First-principles data

| Formula | Symmetry | Method | E_f [eV per atom] | experiment |
|---|---|---|---|---|
| corundum-type diindium trisulfide | - | GGA-PBE | -0.54 | In2S3 (I41/amd): formation enthalpy -355.6 kJ/mol (298 K) |
| ordered Sc0.6Al0.4N | I4/mmm | PET-MAD-S 1.6+D3(BJ) (machine-learned potential) | -1.86 | - |